We ran r2SCAN+rVV10 on the reaction C3H8(g) → CH(CH3)2* + H* (dissociative adsorption; CH(CH3)2 goes to the In atom and H to the N atom) at two top atoms that face each other across a trough (bare In and bare N) on clean (10-10) surface of InN (surface supercell of 1.61 nm²) and found that its Bader charge of the reacting In atom at the transition state is 1.52 e, its Bader charge of the reacting N atom at the transition state is -1.44 e, its Bader charge of the reacting C atom at the transition state is -0.31 e and its Bader charge of the reacting H atom at the transition state is 0.35 e.